Simulation summary

compound  symmetry  case  method  result
InGaPSb  I212121  neutral Ga-on-In antisite, 32-atom cell, from the pure elements  r2SCAN  ΔE$_f$ -0.10 eV
Fe9Al2In10  C2  -  PET-OMat-S (machine-learned potential)  bulk modulus B 87 GPa
La$_3$Pt$_4$Zn$_4$  C2/m, No. 12  neutral La-on-Pt antisite defect (next to 2 Zn), supercell size: 33 atoms, reference: pure elements  PET-MAD-S 1.6 (machine-learned potential)  ΔE$_f$ 3.49 eV
YMn2GeSi  -  (100) film, about 8 Å thick, with Re for the outermost Mn  HSE03  average DOS within approximately ±0.2 eV of the Fermi level 0.583 states/eV per atom
Mg$_2$GeO$_4$  Pbam, No. 55  (110) slab, 8.9 Å thick  HSE06  average distance from each atom to its closest neighbor 1.901 angstrom; vertical distance between the film's topmost and bottommost nuclei 7.585 angstrom; shortest nearest-neighbor distance 1.800 angstrom
LaTaO$_4$  I4$_1$/a, No. 88  (101) slab, 14.6 Å thick  r2SCAN  surface energy 1.05 J m⁻²
MgLaPt  P4/nmm, No. 129  -  HSE06  calculated energy band gap 0.00 eV
ordered Cd$_{0.75}$Hg$_{0.25}$S  Pm$\bar{3}$m, No. 221  -  r2SCAN  volumetric mass density 6.724 g/cm³; average distance from each atom to its closest neighbor 2.740 angstrom; unit-cell edge length a 5.479 angstrom; Cd–neighbour distance averaged over the 6 closest atoms 2.740 angstrom; Hg–neighbour distance averaged over the 6 closest atoms 2.740 angstrom
Cd$_3$Zn$_2$Te$_3$Se$_2$  Cm, No. 8  -  PET-MAD-S 1.6 (machine-learned potential)  Voigt–Reuss–Hill shear modulus 17.31 GPa; VRH Young's modulus 45.96 GPa; ω$_{max}$(Γ) of the simulation cell 195.1 cm⁻¹; mixing energy relative to Cd$_3$Zn$_2$Se$_5$ and Cd$_3$Zn$_2$Te$_5$ in the Cm structure 14.93 meV per atom; polycrystalline Poisson's ratio ν (Hill average) 0.327; polycrystalline longitudinal sound velocity 3.461 km s⁻¹
Po  Pm-3m  -  PET-MAD-S 1.6 (machine-learned potential)  C11 86.17 GPa; C12 24.27 GPa; C44 -0.74 GPa
BaZnOS  P3m1, No. 156  -  r2SCAN  calculated minimum vertical band gap 2.914 eV
KBa2TlI6  R3  Cs substituting for Ba (site 1 of 2), 1 in 8  HSE06  energy of substitution 3.34 eV
La$_4$Pd$_3$Rh  Cm, No. 8  -  MACE-MPA-0 (machine-learned potential)  cell volume per atom 25.5 Å³ per atom
Zr2Ta3C5  I4/mmm  neutral Ta vacancy (site 2 of 2), 50-atom cell, from the pure elements  r2SCAN  ΔE$_f$ 3.87 eV
UFeSi  Pnma, No. 62  neutral Fe-on-Si antisite defect, supercell size: 24 atoms, reference: pure elements  PBEsol  ΔE$_f$ 1.50 eV
Pb$_2$Sn$_2$S$_3$Se  R$\bar{3}$m, No. 166  (10$\bar{1}$0) slab, 3.6 Å thick  r2SCAN  surface energy 0.38 J m⁻²